Simulation summary

formula; system; method; remark; result
the aqueous cleavage of the Si-H bond of Si(OSiH3)(SiH3)2-H (a cluster model of silicon's native oxide) by F⁻; 3 further explicit waters, etchant at 1 mol/L, associative path; DLPNO-CCSD(T)/CBS//B3LYP-D4 plus ωB97M-V/SMD solvation; "this method missed its lab check; the change with temperature is unreliable"; log10 of the Eyring rate per bond in s⁻¹ (80 °C, 1 mol/L of etchant) -3.5
the aqueous cleavage of the Si-O bond of Si(OH)3-OSi(OH)3 (a cluster model of SiO2) by water (helped by ethylenediamine); 3 further explicit waters, etchant at 1 mol/L, associative path; LC-ωPBE-D3(BJ)/SMD//B3LYP-D4; "this method missed its lab check; the change with temperature is unreliable"; log10 of the Eyring rate per bond in s⁻¹ (80 °C, 1 mol/L of etchant) 4.9
rupture of the Si–N linkage upon HF2⁻ attack on Si(NHSiH3)F2–NHSiH3 (a molecular model of silicon nitride) in aqueous media; 3 additional explicit water molecules, 1 M etchant, associative mechanism; PBE0-D3(BJ)/SMD//B3LYP-D4; "this method missed its lab check; the change with temperature is unreliable; ωB97M-V's Si-N barriers are far below those from measured etch rates"; log10 of the Eyring rate per bond in s⁻¹ (80 °C, 1 mol/L of etchant) 6.4
the aqueous cleavage of the Ge-Si bond of Ge(SiH3)(OH)2-SiH3 (a cluster model of SiGe) by F⁻; 6 further explicit waters, etchant at 1 mol/L, direct path with no adduct; PBE0-D3(BJ)/SMD//B3LYP-D4; "this method missed its lab check; the change with temperature is unreliable; ωB97M-V's barriers for Ge and SiGe are far above those from measured etch rates"; log10 of the Eyring rate per bond in s⁻¹ (80 °C, 1 mol/L of etchant) -6.7
Si-N scission by HF (aqueous, H-rich nitride or polysilazane cluster model SiH(NH2)2-NHSiH3); 3 additional explicit water molecules, 1 M etchant, associative mechanism; PBE0-D3(BJ)/SMD//B3LYP-D4; "this method missed its lab check; the change with temperature is unreliable; probably overstates the barrier, as another protonated group would leave first; ωB97M-V's Si-N barriers are far below those from measured etch rates"; log10 of the Eyring rate per bond in s⁻¹ (80 °C, 1 mol/L of etchant) 3.8
reaction of aqueous HF with Ga(OH)2(H2O)-OSn(OH)3 (a model cluster for oxides of In, Ga, Zn or Sn, including IGZO and ITO) that breaks the Ga-O bond; 3 additional explicit water molecules, 1 M etchant, pathway in which the metal first binds the incoming group; ωB97M-V/C-PCM//B3LYP-D4; "this method missed its lab check; the change with temperature is unreliable; the metal has fewer neighbors than in many solids, so may react far more easily than its film; the metal may hold too few waters; ωB97M-V's barriers on metals are below measured ones; forms with a further bridge, which can be much lower, were left out"; log10 of the Eyring rate per bond in s⁻¹ (80 °C, 1 mol/L of etchant) 6.2
Si–N bond cleavage in Si(CH2SiH3)(OH)2-NHSiH3 (a cluster model of SiCN) by HF together with H3O⁺ in aqueous solution; associative route in 1 M pre-associated etchant with 3 extra explicit solvent waters; ωB97M-V/C-PCM//B3LYP-D4; "this method missed its lab check; the change with temperature is unreliable; ωB97M-V's Si-N barriers are far below those from measured etch rates"; log10 of the Eyring rate per bond in s⁻¹ (80 °C, 1 mol/L of preassociated etchant) 8.8
aqueous-phase oxidation of Ga(OH)2(H2O)-AsH2 (a model cluster for GaAs) with H2O2 at the Ga-As bond; multistep oxidation in 1 M etchant with 4 extra explicit solvent waters; r²SCAN-D4/SMD//B3LYP-D4; "this method missed its lab check; the change with temperature is unreliable; the metal has fewer neighbors than in many solids, so may react far more easily than its film; the metal may hold too few waters; ωB97M-V's barriers on metals are below measured ones"; log10 of the Eyring rate per bond in s⁻¹ (80 °C, 1 mol/L of etchant) 4.4